PBEsol ΔSCF on r2SCAN+rVV10 geometries run on clean MgO(100), surface O atom (bonded to 4 Mg, and to Mo of the adsorbate; 0.5 Å above the adsorbate-free surface's top heavy atom) beside intact adsorbed MoO2Cl2, adsorbate coverage of 0.71 per nm² (remark: its lab check passed, but had no case like this; a bond of the surface opens) finished: O 1s BE (vs. E_vac of the adsorbate-free surface, one-point calibration to experiment) = 535.28 eV, O 1s BE shift from the substrate signal = 1.24 eV
DD-RSH-CAM run on rhombohedral perovskite LaAlO3, Pt_i (remark: not converged with the cell's size; a lower state may be missing; spin-orbit coupling matters here, and is left out; less sure for a partly filled d or f shell; r2SCAN misplaces the host's 4f levels; the carriers may be the host's own; a charge may not be stable; the host's gap may be too wide; this method missed its lab check) finished: (2+/3+) triple donor level above the valence band = 0.50 eV, (2+/3+) triple donor level below the conduction band = 5.89 eV